crystal, system, functional, remark, result
gas-phase dissociative ionization e⁻ + Rh(acac)(cod) → Rh(cod)⁺ + acac + 2 e⁻, "acac: acetylacetonato, cod: 1,5-cyclooctadiene", B2GP-PLYP-D3(BJ)//ωB97X-D3(BJ), not checked against measurements, thermochemical threshold Eth(0 K) 10.46 eV
amorphous oxide with a metal composition of In:Ga:Zn = 1:3:2, "O atom (neighbours Ga at 1.89 Å (which has 3 O), Zn at 1.98 Å (4 O), Zn at 2.06 Å (5 O), Zn at 2.08 Å (5 O); 2.72 Å from the defect) at an O vacancy (charge 0; the missing O was bonded to 3 Ga; nearest metals Ga at 1.4 Å, Ga at 1.6 Å, Ga at 3.3 Å, Zn at 3.3 Å and Zn at 3.3 Å)", r²SCAN ΔSCF, not checked against measurements; a learned potential made the glass, O 1s core-level binding energy shift relative to the O average in the defect-free film -0.46 eV
bare (0001) face of ruthenium, "reaction [C5H6O2]H* + Ti(NMe2)4 → [C5H6O2]Ti(NMe2)3* + HNMe2 (Ti(NMe2)4 = tetrakis(dimethylamido)titanium) at a full inhibitor layer of acetylacetone (enol) (bound by Hacac → C5H7O2* + ½ H2; 2.5 per nm²), surface cell area 1.57 nm²", r²SCAN+rVV10, -, Bader charge on the reacting O atom in the transition state -1.17 e; Bader charge on the reacting H atom in the transition state 0.56 e; Bader charge on the reacting Ti atom in the transition state 2.06 e; Bader charge on the reacting N atom in the transition state -1.19 e
Hf/N-terminated HfN(100) with adsorbed Hf(CH3)2, -, rev-vdW-DF2, -, "shortest Hf-N distance (adsorbate Hf, surface N) 2.06 Å; nearest-neighbour distance from adsorbate Hf to surface Hf 3.08 Å; shortest C-Hf distance (adsorbate C, surface Hf) 2.50 Å; Hf-C bond length of the adsorbed species 2.26 Å; longest C–H bond in the adsorbed species 1.13 Å"